Computed values

Q: What does EAM (force field) give for Ag3Ni [Cmmm]?
A: The bulk elastic modulus is 117 GPa.

Task: estimate the SevenNet-l3i5 (machine-learned potential) result for Zn3PAs [P-6m2].
Answer: wavenumber of the lowest-lying optical phonon at the Brillouin zone centre (negative if imaginary) -41.23 cm⁻¹

Q: What does WC give for WNbMo2 [P2/m]?
A: The V/N is 16 A^3/atom.

Task: estimate the PET-OMat-S (machine-learned potential) result for Al2NiRh [P4/mmm] (-2.4% biaxial strain in the (001) plane).
Answer: V/N 13 A^3/atom

Q: What does SevenNet-l3i5+D3(BJ) (machine-learned potential) give for AlInCu2O4 [P-3m1]?
A: The V/N is 12 A^3/atom.

Task: estimate the GGA-PBE result for Nb2TiCN2 [I4mm].
Answer: density of electronic states g(E) within roughly 0.2 eV on either side of the Fermi level 0.412 states/eV per atom

Task: estimate the LDA result for cubic BiRb3 [Fm-3m].
Answer: density of electronic states g(E) within roughly 0.2 eV on either side of the Fermi level 0.038 states/eV per atom

Q: What does GFN1-xTB (tight binding) give for α-tin (+0.75% biaxial strain in the (001) plane)?
A: The wavenumber of the lowest-lying optical phonon at the Brillouin zone centre (negative if imaginary) is 210.9 cm⁻¹.

Task: estimate the LDA result for Ni4CdCaO8 [F-43m].
Answer: total magnetic moment per atom 0.3 μB/atom

Task: estimate the RPBE result for Sn2GeSi [R3m].
Answer: V/N 30 A^3/atom

Task: estimate the GGA-PBE result for a 2D sheet of TiSSe (remark: doubtful).
Answer: work function 5.4 eV

Q: What does GGA-PBE give for a sheet of HfZrNb2Se8 (on the lattice of HfZrTi2Se8)?
A: The computed E_gap is 0.0 eV.

Task: estimate the PBE+D3(BJ) result for ZnMgS10 [C2/m] (on the lattice of MgCdS10).
Answer: mean nearest-neighbour distance 2.134 Å and mean distance between the zinc site and the 6 closest atoms 2.596 Å

Q: What does GGA-PBEsol give for dhcp palladium?
A: The density of electronic states g(E) within roughly 0.2 eV on either side of the Fermi level is 2.166 states/eV per atom.

Q: What does revPBE give for lithium thiogallate [Fdd2] (remark: doubtful: it includes the strain energy of another functional's geometry)?
A: The energy relative to the ordered Pmn21 structure is -89.48 meV per atom.

Q: What does PBE0@PBE give for AlGa2P2As [P3m1]?
A: The computed smallest direct gap is 2.674 eV.